Simulation summary

We ran r2SCAN-D4//ωB97X-D3(BJ) on the product complex (PC) for the silylation TaCl5(g) + Si2Cl6(g) → Ta(SiCl3)Cl4(g) + SiCl4(g) (S = 0) (remark: not checked against measurements) and found that its enthalpy minus the summed enthalpies of the isolated reactants, all at 298 K is 25.7 kJ mol⁻¹. We ran PBE0-D3(BJ)//ωB97X-D3(BJ) on the gas-phase WF6 + Zn(C2H5)2 ligand-exchange product complex before dissociation into W(C2H5)F5 and Zn(C2H5)F (S = 0) (remark: not checked against measurements) and found that its enthalpy minus the summed enthalpies of the isolated reactants, all at 298 K is -49.3 kJ mol⁻¹.